Calculated properties

MgPbSi2Sb4 (space group #82) by r²SCAN (remark: doubtful: it relaxed to a cell whose proportions differ from the given one's by over 8%) => density of states within about 0.2 eV of the Fermi energy 0.119 states/eV per atom
SrCaAuAg (space group #216) by PBEsol => density of states within about 0.2 eV of the Fermi energy 0.702 states/eV per atom, average electron speed at the Fermi level 6.085 10⁵ m/s, Hill-averaged shear modulus GH 17.65 GPa, isotropic Young's modulus in the Voigt–Reuss–Hill (VRH) scheme 46.69 GPa, single-crystal elastic constant C11 64.99 GPa, single-crystal elastic constant C12 33.18 GPa
VCrW (space group #107) by PBEsol => density of states within about 0.2 eV of the Fermi energy 0.469 states/eV per atom, average electron speed at the Fermi level 6.211 10⁵ m/s, Hill-averaged shear modulus GH 112.0 GPa, isotropic Young's modulus in the Voigt–Reuss–Hill (VRH) scheme 294.9 GPa, single-crystal elastic constant C11 473.7 GPa, single-crystal elastic constant C12 158.4 GPa
Cu3AlS4 (space group #121) by r²SCAN => density of states within about 0.2 eV of the Fermi energy 0.699 states/eV per atom
BaSr2AlO (space group P4/mmm), on the lattice of BaSr2InO by PBEsol => density of states within about 0.2 eV of the Fermi energy 0.837 states/eV per atom, Drude plasma energy ħω_p averaged over directions 2.771 eV, ħω_p,ab 2.889 eV, unscreened plasma frequency along c 2.519 eV, mean ρ0 × λ over crystal directions 21.43 10⁻¹⁶ Ω m², ρ0λ within the basal plane 19.41 10⁻¹⁶ Ω m²
Hf3CO2 (space group Immm) by r²SCAN => density of states within about 0.2 eV of the Fermi energy 0.274 states/eV per atom
Nb6VPt (space group #200) by vdW-DF-cx => density of states within about 0.2 eV of the Fermi energy 1.345 states/eV per atom
WPd2 (space group Immm), +3% biaxial strain in the (001) plane by r²SCAN => density of states within about 0.2 eV of the Fermi energy 0.562 states/eV per atom, average electron speed at the Fermi level 5.324 10⁵ m/s, elastic strain energy 39.04 meV atom⁻¹, average in-plane stress (tensile positive) 13.30 GPa
CaPtSi (space group #129) by LDA => density of states within about 0.2 eV of the Fermi energy 0.558 states/eV per atom
Zn2Ge (space group Fm-3m), on the lattice of Zn2Si by LDA => density of states within about 0.2 eV of the Fermi energy 0.191 states/eV per atom, average electron speed at the Fermi level 10.48 10⁵ m/s
CuPd (space group #156), with the lattice vectors of RhPd by rev-vdW-DF2 => density of states within about 0.2 eV of the Fermi energy 0.656 states/eV per atom, average electron speed at the Fermi level 4.987 10⁵ m/s
Pt2CuAl (space group #139) by r²SCAN => density of states within about 0.2 eV of the Fermi energy 0.229 states/eV per atom, average electron speed at the Fermi level 10.08 10⁵ m/s, Drude plasma energy ħω_p averaged over directions 6.947 eV, ħω_p,ab 6.001 eV, unscreened plasma frequency along c 8.529 eV, mean ρ0 × λ over crystal directions 10.96 10⁻¹⁶ Ω m²
Ta4C2PS (space group P-6m2), on the lattice of V4C2PS by r2SCAN+SOC => density of states within about 0.2 eV of the Fermi energy 0.314 states/eV per atom
Ta3Ru4Al (space group #65) by PBEsol => density of states within about 0.2 eV of the Fermi energy 0.773 states/eV per atom
Ta3Mn2Fe (space group #123) by optB88-vdW+SOC => density of states within about 0.2 eV of the Fermi energy 0.574 states/eV per atom, maximum atom-resolved spin moment 0.807 μ_B, maximum absolute local orbital moment 0.031 μ_B
CoSn2 (cobalt distannide) (space group #140) by PBEsol => density of states within about 0.2 eV of the Fermi energy 0.483 states/eV per atom